{"formula": "SrPd(SeO3)2", "sg": "C2/c", "case": "at 300 K", "xc": "r²SCAN", "median vg of heat-carrying phonons along the κ_max direction [km/s]": 1.7, "median heat-carrier lifetime in the most thermally conductive direction [ps]": 4.9}